formula & symmetry & case & functional & remark & result \\
\hline
ligand substitution [Au(H₂O)₄]³⁺ + SO₄²⁻ → [Au(HSO₄)(OH)(H₂O)₂]⁺ + H₂O in water & - & ligand, in any protonation state: sulfate & PBE0-D3(BJ)/SMD//B3LYP-D4 with no outer waters & the same calculation in ωB97M-V/SMD missed its lab check; the method's mean absolute error on like measurements is 8.8 log units & base-10 logarithm of the binding constant K at 25 °C 31.2 \\
InGaZnO4 (R3m) with Si on 25% of the Zn sites (3.1×10²¹ cm⁻³) & - & crystal with Ga and Zn in separate layers, periodic array of neutral dopants, at the undoped r2SCAN lattice, no spin-orbit coupling & HSE06 on r2SCAN geometries & not checked against measurements; the valence band edge is ill-defined & ΔE on doping of the lowest split VBM level -1.117 eV; VBM spectral weight (lowest split component) 17 %; change in energy with doping of the next-to-lowest level arising from valence band edge splitting -0.332 eV; spectral weight of the second-lowest sublevel of the split valence band edge 23 % \\
amorphous Ga-Zn oxide (Ga:Zn = 5:1) & - & Zn atom (bonded to 5 O; 3.54 Å from the defect) at an O vacancy (charge +2; the missing O was bonded to 2 Ga and 2 Zn; nearest metals Ga at 2.2 Å, Ga at 2.4 Å, Zn at 2.5 Å, Zn at 2.7 Å and Ga at 3.0 Å) & HSE06 on r2SCAN geometries & such values missed their lab check; a learned potential made the glass; includes a lasting rearrangement of the glass & nuclear quadrupole coupling constant C_Q of ⁶⁷Zn 21.4 MHz \\
α-aluminum(III) oxide & R3̄c & N_O-V_O associate, charge +2, spin 1/2, about C1 symmetry, nucleus: Al with 4 O at 1.80 to 1.92 Å and 1 N at 1.92 Å, 1.92 Å from the atom with the most spin & r2SCAN on HSE06 geometries & - & ²⁷Al C_Q 9.67 MHz; Voronoi spin population of the atom -0.007 electrons \\
free pair of neutral manganese and iridium atoms & - & in the lowest electronic state located & scalar-relativistic r2SCAN & - & HOMO energy at 1.3 Å -3.72 eV; HOMO energy at 1.4 Å -3.83 eV; HOMO energy at 1.5 Å -3.93 eV; HOMO energy at 1.6 Å -4.28 eV; HOMO energy at 1.8 Å -4.05 eV; HOMO energy at 2 Å -4.81 eV \\
gaseous MnF & - & name: manganese monofluoride & r2SCAN-D4//ωB97X-D3(BJ) & the quintet is spin-contaminated, so the true gap may differ much & relative electronic energy of the quintet state (septet = 0) 0.83 eV \\
amorphous multicomponent oxide with In, Ga and Zn cations in a mole ratio of 3:1:2 & - & O atom (bonded to 2 In and 1 Ga; 3.38 Å from the defect) at interstitial H (charge +1; as a hydroxyl; nearest metals In at 2.6 Å, In at 2.6 Å, In at 2.7 Å, In at 3.1 Å and In at 3.3 Å) & r2SCAN & not checked against measurements; a learned potential made the glass; without the cell's charged background, about 0.2 eV higher per unit of positive charge; with the core hole its sign may differ & initial-state O 1s core-level binding energy shift relative to the O average in the defect-free film -0.27 eV; O 1s binding energy shift without final-state effects, relative to the same atom in the absence of the defect 0.04 eV \\
gas-phase reaction HfCl4 + SiH(OSiH3)3 → HfHCl3 + SiCl(OSiH3)3 & - & second reactant: a molecular model of a hydride; surface modeled: silica & PBE0-D3(BJ)//ωB97X-D3(BJ) & not checked against measurements & ΔH_r(T = 298 K) 94.7 kJ/mol \\
V_O in amorphous In-Ga-Zn-O (In:Ga:Zn = 2:1:2 at. ratio) & - & independent structural model 3 with 161 atoms & DD-PBE0 + transition-state theory with r2SCAN prefactors & a learned potential made the glass; not checked against measurements & log₁₀(D / cm² s⁻¹) in charge state +2 at 100 °C -20.2; log₁₀(D / cm² s⁻¹) in charge state +2 at 200 °C -16.3; log₁₀(D / cm² s⁻¹) in charge state +2 at 300 °C -13.7; log₁₀(D / cm² s⁻¹) in charge state +2 at 400 °C -12.0 \\
free-standing Hf₀.₅Zr₀.₅O₂ slab (parent phase: polar orthorhombic Pca21, orientation: (011), cation layers: 10) & - & polar axis along c, alternating Hf and Zr planes, clean surfaces & r2SCAN+rVV10 & not checked against measurements & bulk energy difference ΔE, parent phase minus monoclinic (P21/c) phase 38.7 meV per cation \\
amorphous InGaZnO₄ quenched at 3 K/ps & - & In atom (bonded to 6 O; to 5 O without the defect; 2.67 Å from the defect) at interstitial H (charge -1; as a hydroxyl; nearest metals Ga at 2.4 Å, Zn at 2.6 Å, Ga at 2.6 Å, In at 2.7 Å and In at 2.9 Å) & HSE06 on r2SCAN geometries & such values missed their lab check, which had only other elements; a learned potential made the glass; metals trap two of the electrons, and in HSE06 such forms are almost never as stable as charge +1; includes a lasting rearrangement of the glass & quadrupole coupling constant C_Q of ¹¹⁵In -167 MHz \\
Ge migration along the Σ9 (221)[11̄0] symmetrical tilt grain boundary in fcc Cu & - & - & PBEsol & the same calculation in r2SCAN missed its lab check & diffusion barrier of the Ge_CuV_Cu pair along [11̄0] 0.45 eV; diffusion barrier of the Ge_CuV_Cu pair along [114̄] 0.49 eV; Ge interstitial(cy) migration barrier along [11̄0] 0.40 eV; Ge interstitial(cy) migration barrier along [114̄] 0.53 eV \\
amorphous In-Ga-Zn oxide (In:Ga:Zn = 1:1:4) & - & O atom (bonded to 1 In and 3 Zn at 1.94 to 2.18 Å), defect-free, quenched sample 3 & r2SCAN with semicore states & such values missed their lab check; a learned potential made the glass & ¹⁷O quadrupolar coupling constant C_Q 2.26 MHz \\
a free-standing (001) film of 6 cation layers cut from polar orthorhombic (Pca21) ZrO2 & - & polar axis c, at -3% biaxial strain, bare, faces named by its polarization as cut & r2SCAN+rVV10 & not checked against measurements & σ_xx of the identically strained bulk (x ∥ 4.91 Å in-plane lattice vector, tensile > 0) -14.49 GPa; bulk stress σ_yy at the same strain (y in-plane and perpendicular to the 4.91 Å cell edge, tension positive) -15.93 GPa; magnitude of σ_xy in the identically strained bulk (x along the 4.91 Å cell edge, y in-plane) 0.03 GPa \\
gas-phase reaction MoCl5 + Si(NH2)4 → Mo(NH2)Cl4 + SiCl(NH2)3 & - & second reactant: a molecular model of an amino group; surface modeled: silicon nitride & ωB97M-V//ωB97X-D3(BJ) & not checked against measurements & ΔH_r(T = 298 K) -68.7 kJ/mol; Δ_rG(100 °C, 1 bar) -74.1 kJ/mol; Δ_rG(200 °C, 1 bar) -75.5 kJ/mol; Δ_rG(300 °C, 1 bar) -77.0 kJ/mol; Δ_rG(400 °C, 1 bar) -78.4 kJ/mol \\
interstitially incorporated Rh in amorphous Ti₃₈B₂₅N₃₇ & - & initial guess: largest voids, structure relaxed, mean across sites & PBEsol on r2SCAN geometries & the same calculation in r2SCAN missed its lab check; a learned potential made the glass; some hops end in hardly any well; single hops understate the barrier to diffusion & energy barrier of the most facile single hop 1.02 eV; E_sol at the saddle point of the easiest hop, referenced to bulk Rh 0.90 eV \\
Ru(0001) without adsorbates & - & one impact of a neutral 25 eV H atom, snapshot at peak force on a projectile launched straight down at a 0 K slab, toward a spot 0.1 Å from the highest Ru atom, on a line 0.10 Å from a top Ru and 1.48 Å from another Ru 2.0 Å below the top & RPBE on r2SCAN geometries & not checked against measurements; the pseudopotentials make the closest collision's repulsion too high; one trajectory, not a mean; leaves out the loss to the electrons, which may be larger & potential energy change ΔE_pot from the resting slab and far-off projectile 25.06 eV \\
BaTiO₃-based perovskite alloy with 1 Y on the Ti sublattice and 1 F on the O sublattice per 8 formula units & - & lowest-energy configuration found, zero stress, space group P1 & r2SCAN+rVV10 & not checked against measurements & effective coordination number (ECoN) of Ti 4.7; largest titanium shift from the ideal position 0.22 Å; average Y bond length 2.207 Å; length of the shortest bond to any yttrium atom 2.195 Å; effective coordination number (ECoN) of Y 6; largest yttrium shift from the ideal position 0.04 Å \\
gas-phase reaction RuH2(PF3)4 → RuH2(PF3)3 + PF3 & - & - & CCSD(T)//PBE0-D3(BJ) & the same calculation in ωB97M-V missed its lab check & ΔH_r(T = 298 K) 191.1 kJ/mol \\
glassy Si₄O₅N₂ & - & reaction Si-N + H2O → Si-OH + H-N of one molecule with one Si-N bond, one typical site, r(Si–N) = 1.76 Å, CN of attacked Si = 3 O + 1 N, CN of leaving N = 3 Si, θ(Si–N–Si) = 111°, 119° from the reacting bond & transition-state theory on r2SCAN+rVV10 & not checked against measurements; a learned potential made the glass; may be several orders of magnitude too high; the highest of 2 saddles; no tunnelling or back reaction & log10 of the reaction rate constant k in s⁻¹ at 25 °C, starting from the molecular precursor state beside the bond -18.2; log10 of the reaction rate per bond in s⁻¹ at 25 °C, in equilibrium with the gas at 1 bar -19.6 \\
hydroxylated α-cristobalite SiO₂(101) with 4.9 single silanols per nm² & - & reaction O-Si(nPr)Cl2* + H → O-SiCl2* + C3H8 (ligand's removal by a hydrogen atom; following O-H* + Si(nPr)Cl3 → O-Si(nPr)Cl2* + HCl; the grafted Si is bonded to one O of the surface), 1.63 nm² surface cell & ωB97M-V//r2SCAN+rVV10 & not checked against measurements & E_a from the adsorbed state 1.26 eV; ΔE_TS with reactants at infinite separation as reference 1.34 eV; reverse activation energy from an intermediate 1.89 eV; energetic span of the reaction path, desorption included (largest rise from any state to a later one) 1.34 eV \\
tetragonal LaC2 & I4/mmm & - & PBEsol + Boltzmann transport with electron-phonon scattering & the same calculation in r2SCAN missed its lab check on Hall coefficients for a constant mean free path & initial slope dρ_H/dB of the ordinary Hall resistivity for B ∥ a at 295 K (negative if electron-like) -3.09 ×10⁻¹⁰ m³/C; low-field ordinary Hall coeff. (295 K, B ∥ c, n-type negative) -2.35 ×10⁻¹⁰ m³/C; 295 K ordinary Hall coeff. (low field, avg. over directions, − for electrons, + for holes) -2.85 ×10⁻¹⁰ m³/C; μ_Hall (295 K, e-ph scattering only, from direction-averaged quantities) 20 cm2/V·s \\
antipolar o-HfO₂ (Pbca) with 3.12% of cation sites occupied by Sc and 3.12% by Ta & - & stress-free, Hf₃₀ScTaO₆₄ SQS supercell, one configuration & HSE06 on r2SCAN+rVV10 geometries & not checked against measurements & HOMO offset relative to the polar orthorhombic Pca2_1 phase, with levels aligned at the anions -0.13 eV; conduction-band offset relative to the polar Pca21 phase (anion-aligned) -0.07 eV \\
cubic RuTi & Pm3̄m & 1/2[11̄1](110) slip & PBEsol on r2SCAN geometries & not checked against measurements & unstable stacking energy, atoms relaxed laterally as well as along the fault normal 1646 mJ/m² \\
clean Ag(111) single-crystal surface & - & ordered monolayer of the thiol C8H18S (R-SH → RS* + ½ H2, R = octyl), 4.63 molecules per square nanometre, with 1 in the computational cell & r2SCAN+rVV10 on rev-vdW-DF2 geometries & not checked against measurements; without the metal adatoms that real thiolates bind & energy of reaction per attached molecule starting from the unfunctionalised substrate and the gas (negative if downhill) -1.46 eV \\
CH₃CH₂OH* → CH₂CH₂OH* + H* on Mo(110) precovered with 10.7 F/nm² & - & surface cell area 1.12 nm² & optB88-vdW//rev-vdW-DF2 & not checked against measurements; the layer has a lower arrangement that the search missed & energy change of the surface reaction, each species adsorbed on its own 0.05 eV \\
free pair of neutral silver and tin atoms & - & energies in the center-of-mass system, collision at zero impact parameter, lowest state found & scalar-relativistic LDA & not checked against measurements & minimum internuclear distance at a collision energy of 1 eV 1.951 Å; minimum internuclear distance at a collision energy of 3 eV 1.865 Å; minimum internuclear distance at a collision energy of 10 eV 1.694 Å; minimum internuclear distance at a collision energy of 30 eV 1.483 Å; minimum internuclear distance at a collision energy of 100 eV 1.221 Å; minimum internuclear distance at a collision energy of 300 eV 0.969 Å \\
clean NiSi(010) surface (indexed in Pnma with b as the shortest axis) & - & Mo atom (in Cl3MoO; bonded to O and 3 Cl, and to Si of the surface) of reacted MoOCl4 (split into Cl3MoO (on Ni and Si) and Cl (on Si)), areal coverage of 0.89 per square nanometer & r2SCAN+rVV10 & the thin slab distorts; the surface is metastable, as it has a lower form; other products may be lower & bonded Mo–O distance 1.88 Å; distance from Mo to its nearest bonded Cl neighbour 2.25 Å; largest bonded Mo–Cl distance 2.44 Å; Mo–Si bond length to the surface 2.43 Å; vertical position with respect to the top non-H surface atom prior to adsorption 2.0 Å \\
amorphous Ta₂O₅ with 4.7×10¹⁴ OH/cm² & - & reaction O-H* + Mo(NMe2)4 → O-Mo(NMe2)3* + HNMe2 (with further changes of bonds; Mo(NMe2)4 = tetrakis(dimethylamido)molybdenum), 1.27 nm² supercell & HSE06-D3(BJ)//r2SCAN+rVV10 & not checked against measurements; its electronic state is in doubt; one patch of a glass that a learned potential made; other bonds change too; the slab has a lower form & ΔE_rxn (separated reactants → separated products) -2.72 eV \\
gaseous BEt & - & - & ωB97M-V//PBE0-D3(BJ) & - & ground-state multiplicity 1 \\
gas-phase DEA channel CF₃CH₂OCF₂CHF₂ + e⁻ → CHF₂CF₂OCH₂ + CF₃⁻ & - & parent molecule: 1,1,2,2-tetrafluoroethyl 2,2,2-trifluoroethyl ether & B2GP-PLYP-D3(BJ)//ωB97X-D3(BJ) & not checked against measurements & thermochemical threshold at 0 K 2.32 eV \\
amorphous multicomponent oxide with In, Ga and Zn cations in a mole ratio of 5:1:6 & - & O atom (bonded to 4 In; 3.94 Å from the defect) at interstitial H (charge +1; as a hydroxyl; nearest metals Zn at 2.2 Å, Zn at 2.3 Å, Zn at 2.4 Å, In at 2.8 Å and In at 2.9 Å) & HSE06 on r2SCAN geometries & such values missed their lab check; a learned potential made the glass & ¹⁷O quadrupolar coupling constant C_Q 3.97 MHz \\